{"formula": "iron(II) niobate", "sg": "No. 136", "xc": "PBE", "density [g/cm3]": 5.31, "E_hull (compound itself excluded from the hull) [meV per atom]": 50, "E_coh per atom [eV/atom]": 6.45}
{"formula": "Cr1 O6 Os1 Sn1", "sg": "No. 102", "xc": "r2SCAN", "density [g/cm3]": 7.73, "E_hull (compound itself excluded from the hull) [meV per atom]": 41, "E_coh per atom [eV/atom]": 5.24}
{"formula": "RbCrO3F", "sg": "Cc", "xc": "r2SCAN", "density [g/cm3]": 3.19, "E_hull (compound itself excluded from the hull) [meV per atom]": -3, "E_coh per atom [eV/atom]": 4.47}
{"formula": "MgCd3Te4", "sg": "R3m", "xc": "r2SCAN+D3", "density [g/cm3]": 5.28, "E_hull (compound itself excluded from the hull) [meV per atom]": 0}
{"formula": "Ba2 H6 Zn1", "sg": "No. 5", "xc": "r2SCAN", "density [g/cm3]": 3.72, "E_hull (compound itself excluded from the hull) [meV per atom]": 65, "E_coh per atom [eV/atom]": 2.62}
{"formula": "Ba13Pd2Bi2", "sg": "Immm", "xc": "PBE", "density [g/cm3]": 4.87, "E_hull (compound itself excluded from the hull) [meV per atom]": 88, "E_coh per atom [eV/atom]": 2.53, "electronic density of states at the Fermi level N(EF) [per eV per atom]": 0.93}
{"formula": "Gd1 S2 Tl1", "sg": "No. 166", "xc": "r2SCAN", "density [g/cm3]": 6.59, "E_hull (compound itself excluded from the hull) [meV per atom]": -55, "E_coh per atom [eV/atom]": 4.70}
{"formula": "B2 C2 Ca1", "sg": "No. 140", "xc": "r2SCAN", "density [g/cm3]": 2.70, "E_coh per atom [eV/atom]": 6.37}
{"formula": "FeTiSiO5", "sg": "Cc", "xc": "r2SCAN+U", "density [g/cm3]": 3.84, "E_hull (compound itself excluded from the hull) [meV per atom]": 15}
{"formula": "MnIr4", "sg": "I4/m", "xc": "r2SCAN", "density [g/cm3]": 19.52, "E_coh per atom [eV/atom]": 6.54, "electronic density of states at the Fermi level N(EF) [per eV per atom]": 0.768}
{"formula": "NiHfTaO6", "sg": "P42nm", "xc": "PBE", "density [g/cm3]": 8.19, "E_hull (compound itself excluded from the hull) [meV per atom]": 102, "E_coh per atom [eV/atom]": 6.60}
{"formula": "Ir5 Mn3 Nb2", "sg": "No. 83", "xc": "PBE", "density [g/cm3]": 14.88, "E_coh per atom [eV/atom]": 6.64, "electronic density of states at the Fermi level N(EF) [per eV per atom]": 0.50}
{"formula": "rock-salt mercury selenide", "sg": "No. 225", "xc": "PBE", "density [g/cm3]": 9.54, "E_hull (compound itself excluded from the hull) [meV per atom]": 159, "E_coh per atom [eV/atom]": 1.45, "electronic density of states at the Fermi level N(EF) [per eV per atom]": 0.65, "experimental value": "HgSe (F-43m): cohesive energy = 1.82 eV per atom (298 K); HgSe (zincblende, F-43m): density = 8.24 g/cm³ (calculated from unit cell)"}
{"formula": "F12 Li2 Ni3", "sg": "No. 3", "xc": "r2SCAN", "density [g/cm3]": 3.88, "E_hull (compound itself excluded from the hull) [meV per atom]": 39, "E_coh per atom [eV/atom]": 3.80}
{"formula": "Cs4 Ni1 O5", "sg": "No. 2", "xc": "r2SCAN+U", "density [g/cm3]": 4.48, "E_hull (compound itself excluded from the hull) [meV per atom]": 30}
{"formula": "SnTc2O6", "sg": "C2/m", "xc": "r2SCAN", "density [g/cm3]": 6.88, "E_hull (compound itself excluded from the hull) [meV per atom]": 41, "E_coh per atom [eV/atom]": 5.34}